First-principles data

Formula & Symmetry & Theory & Energy of formation [eV/atom] \\
\hline
KH$_{4}$BO$_{4}$ & I4$_{1}$/a & DFT-r2SCAN & -1.64 \\